Calculated properties

r2SCAN+SOC predicts that SbTe2Se3 (Pm, monoclinic) (remark: doubtful: the cell and its end members may not have kept one structure) has a mixing energy relative to SbTe5 and SbSe5 in the P2/m structure of -40.44 meV per atom.